Simulation summary

Within DFT-PBEsol, Ti2NbAl3 (Cmmm) is found to have a bulk elastic modulus of 132 GPa.

monoclinic Hf2ZrN4 (C2/m, No. 12) was studied in hybrid DFT (HSE06) (remark: doubtful: it includes the strain energy of another functional's geometry), where its ΔE_mix vs. C2/m Hf3N4 and C2/m Zr3N4 equals 3.102 meV/atom.

Within BEEF-vdW, NbPtGe (P21/m) is found to have a near-Fermi-level density of states (DOS, window half-width ≈ 0.2 eV) of 0.452 states/eV per atom.

Within hybrid DFT (HSE06), orthorhombic CdSnPAs (I212121, No. 24) (under biaxial strain of +1% in the (100) plane) is found to have a V/N of 27.1 A^3/atom.

Within HSEsol, GePb2SiC3Sn (P1) is found to have a V/N of 17.4 A^3/atom.

hexagonal Co3N (P6322, No. 182) was studied in DFT (r2SCAN), where its theoretical E_gap equals 0.00 eV.

Within DFT (r2SCAN), tetragonal Ba2Sr2Mg4Si3Ge (I4mm, No. 107) is found to have a V/N of 27.3 A^3/atom.

Within DFT-PBEsol, trigonal TiNb5Al2C4 (P3m1, No. 156) is found to have an elastic constant C33 of 332.4 GPa, an elastic constant C44 of 156.1 GPa, an isotropic Poisson ratio (VRH) of 0.213, a polycrystalline longitudinal sound velocity of 7.784 km s⁻¹, a polycrystalline shear wave velocity of 4.700 km s⁻¹ and a Debye temperature derived from elastic moduli of 655.9 K.